| Formula | Symmetry | Method | Smallest first-neighbour distance of gadolinium [angstrom] | Largest Gd–ligand distance in the first coordination shell [angstrom] |
|---|---|---|---|---|
| GdNbO4 | C2/c | PBEsol | 2.327 | 2.437 |